Calculated properties

compound	case	method	remark	log10 of the site-normalized forward rate constant in s⁻¹ at unit coverages, 200 °C	log10 of the site-normalized forward rate constant in s⁻¹ at unit coverages, 300 °C	log10 of the site-normalized forward rate constant in s⁻¹ at unit coverages, 400 °C
reaction RhF6* + H* → RhF5* + HF* on Si-terminated MnP-type RhSi(011) (axes b < a < c) precovered with 12.6 H per nm²	supercell area of 1.58 nm²	harmonic transition-state theory on RPBE//rev-vdW-DF2	it may split as it lands; the layer rearranges into a higher form than its reference, and a lower one may exist; only an estimate, as no saddle converged; may be too fast, as any rise to the separated fragments isn't counted	-1.0	1.6	3.4